{"formula": "orthorhombic Ba2PrGaSe5", "sg": "Cmc2_1", "xc": "hybrid DFT (HSE06)", "remark": "4f levels left out", "calculated min. direct gap [eV]": 1.76}
{"formula": "tetragonal ZrOTe", "sg": "P4/nmm", "xc": "hybrid DFT (HSE06)", "calculated min. direct gap [eV]": 1.46}